Simulation summary

With PET-OMat-S (machine-learned potential), we obtain for Sc3Ru4Zn [#166] an incompressibility of 145 GPa. Calculations on C2Cl4N3P [#63] (at 6 GPa) with DD-PBE0 yield a theoretical band gap of 5.47 eV. With HISS, we obtain for CaSiSe3 [#221] (remark: without LO-TO splitting) an ω_max(Γ) of 181 1/cm. With PET-OMat-S (machine-learned potential), we obtain for cobalt phosphoselenide [#14] a lowest Γ-point phonon frequency excluding acoustic modes (imaginary reported as negative) of 127.0 1/cm. With HSE06, we obtain for V2Ta4C3N3 [P3m1] a volume of 10.3 Å³ per atom. Calculations on Ta5Al3 [#140] with PBEsol yield an enthalpy of formation of -0.20 eV/atom. Calculations on MnCuCo4Sn2 [#123] (+1.5% biaxial strain in the (001) plane) with PBEsol yield a length of lattice vector a of 3.975 Å, a lattice parameter c of 12.95 Å, a theoretical density of 9.604 g/cm3, an average nearest-neighbor distance ⟨d_NN⟩ of 2.551 Å, a smallest first-neighbour distance of tin of 2.550 Å and a maximum distance from Sn to its first-shell neighbors of 2.811 Å. With r²SCAN+D3(BJ), we obtain for HfZrTaSe6 [#8] an incompressibility of 37 GPa. With r²SCAN, we obtain for Ta2RhPt [Cmmm] an enthalpy of formation of -0.60 eV/atom. With PBEsol, we obtain for PtGe2SeTe2 [#44] an enthalpy of formation of -0.04 eV/atom. With LDA, we obtain for Co2VSi2 [I4/mmm] (on the lattice of Co2ZrSi2) an electronic density of states near the Fermi level (within about 0.2 eV) of 1.003 states/eV per atom and a largest single-site spin moment (m_max) of 0.036 μ_B. With r²SCAN, we obtain for Ti4Mn3Fe [#139] (-0.8% uniaxial strain along [001]) a volume of 12.9 Å³ per atom.